crystal  symmetry  system  functional  remark  result
ordered Zr$_{0.5}$Hf$_{0.5}$O$_{2}$  No. 119  on the lattice of ZrTiO4  PBE  doubtful; without LO-TO splitting  highest optical phonon frequency at Γ 720 cm⁻¹
Mn$_{4}$BiB$_{3}$O$_{10}$  No. 8  -  r²SCAN  -  highest spin magnetic moment among all atomic sites 4.580 μ_B
Y2GeSiO7  Cm  +1.5% uniaxial strain along [001], other dimensions held  vdW-DF-cx  -  effective mass of electrons 0.48 m0
ZnGeN$_{2}$  No. 187  -  LDA (VWN)  -  density of states within about 0.2 eV of the Fermi energy 0.408 states/eV per atom